Calculated properties

## CaRuRhAs₂ (I4̄m2)
DFT-r2SCAN results
volume: 18.6 Å^3/atom